With B3LYP-D4/C-PCM with 12 explicit outer waters, we obtain for [Ce(C6H6NO6)(H2O)5]⁰(aq) (capped square antiprismatic, doublet, ligand bound by 1 amine N and 3 carboxyl O; ligand, in any protonation state: nitrilotriacetate) a mean bond length from Ce to the ligand's carboxyl O of 2.490 Å, a mean bond length from Ce to the ligand's amine N of 2.787 Å, a mean bond length from Ce to water of 2.648 Å, a number of hydrogen bonds donated to the outer waters of 7 and a number of hydrogen bonds accepted from the outer waters of 8.